Calculated properties

| formula | space group | case | theory | remark | result |
|---|---|---|---|---|---|
| beta-trisilicon tetranitride | P6_3/m, hexagonal | nearest-neighbor O(N)–v(N) pair, in the lowest-lying minimum on its diffusion path | HSE06 | a rival form or path lies close; the pair may not be bound; not checked against measurements | lowest principal value of the elastic dipole (positive if it expands the crystal) (charge +2, Fermi level at the valence band top) -15.8 eV; middle principal value of the elastic dipole (positive if it expands the crystal) (charge +2, Fermi level at the valence band top) -4.5 eV; highest principal value of the elastic dipole (positive if it expands the crystal) (charge +2, Fermi level at the valence band top) 8.5 eV |
| wurtzite Al0.67Sc0.33N containing 2.08 at.% yttrium relative to total cations | - | 0 GPa, Al31Sc16YN48 quasirandom supercell, single configuration | HSE06 | - | longitudinal sound speed along c at open circuit 8.69 km/s |